First-principles data

1. ordered Hf₀.₅Zr₀.₅O₂ (#2), lanthanum replacing hafnium (LaHf), ordered alloy: r2SCAN d_min(La–O), q = +1 2.23 Å, displacement of La from the lattice site in charge state +1 0.22 Å, d_min(La–O), q = 0 2.24 Å, displacement of La from the lattice site in charge state 0 0.19 Å
2. wurtzite BeO (P63mc), La on Be's site: HSE06 (remark: this charge state isn't settled) d_min(La–O), q = -2 2.19 Å, displacement of La from the lattice site in charge state -2 0.33 Å, d_min(La–O), q = -3 2.21 Å, displacement of La from the lattice site in charge state -3 0.34 Å
3. B-O₅Ta₂, lanthanum replacing tantalum (LaTa): HSE06 d_min(La–O), q = +4 2.23 Å, displacement of La from the lattice site in charge state +4 0.58 Å, d_min(La–O), q = +2 2.24 Å, displacement of La from the lattice site in charge state +2 0.45 Å, d_min(La–O), q = 0 2.25 Å, displacement of La from the lattice site in charge state 0 0.45 Å
4. rhombohedral LiNbO₃ (#161), lanthanum replacing niobium (LaNb): DD-RSH-CAM d_min(La–O), q = +4 2.25 Å, displacement of La from the lattice site in charge state +4 0.35 Å, d_min(La–O), q = +2 2.24 Å, displacement of La from the lattice site in charge state +2 0.18 Å, d_min(La–O), q = -2 2.24 Å, displacement of La from the lattice site in charge state -2 0.10 Å
5. wurtzite OZn, lanthanum replacing zinc (LaZn): r2SCAN d_min(La–O), q = +1 2.25 Å, displacement of La from the lattice site in charge state +1 0.02 Å
6. WO3 (P21/c), La on W's site: HSE06 (remark: this charge state isn't settled) d_min(La–O), q = +3 2.19 Å, displacement of La from the lattice site in charge state +3 0.37 Å, d_min(La–O), q = +1 2.29 Å, displacement of La from the lattice site in charge state +1 0.75 Å, d_min(La–O), q = -1 2.24 Å, displacement of La from the lattice site in charge state -1 0.50 Å
7. O₆Pb₂TiZr (#160), lanthanum replacing titanium (LaTi): r2SCAN (remark: this charge state isn't settled) d_min(La–O), q = +3 2.20 Å, displacement of La from the lattice site in charge state +3 0.09 Å, d_min(La–O), q = 0 2.25 Å, displacement of La from the lattice site in charge state 0 0.09 Å, d_min(La–O), q = -1 2.26 Å, displacement of La from the lattice site in charge state -1 0.08 Å
8. hexagonal GeO₂, lanthanum replacing germanium (LaGe): DD-RSH-CAM (remark: this charge state isn't settled) d_min(La–O), q = -1 2.21 Å, displacement of La from the lattice site in charge state -1 0.31 Å
9. GaInO₄Zn (#160), lanthanum replacing indium (LaIn): r2SCAN d_min(La–O), q = 0 2.37 Å, displacement of La from the lattice site in charge state 0 0.00 Å
10. normal spinel Al₂MgO₄, lanthanum replacing aluminum (LaAl): DD-RSH-CAM (remark: this charge state isn't settled) d_min(La–O), q = -1 2.31 Å, displacement of La from the lattice site in charge state -1 0.01 Å, d_min(La–O), q = -2 2.34 Å, displacement of La from the lattice site in charge state -2 0.19 Å
11. tetragonal BaO₃Ti (#99), lanthanum replacing barium (LaBa): r2SCAN (remark: the perfect host is probably unstable at 0 K) d_min(La–O), q = +1 2.56 Å, displacement of La from the lattice site in charge state +1 0.17 Å